First-principles data

NaAlV3O8 (R-3m, #166) by r2SCAN+U → largest site-resolved magnetic moment 0.81 Bohr magnetons, magnetization 0.00 T, min(E_non-FM) − EFM -3 meV per magnetic atom
tetragonal tungsten bronze K2TbNb5O15, (001)-oriented surface by r2SCAN meta-GGA (remark: perhaps lowered by a distortion) → γ_surf 0.97 J m-2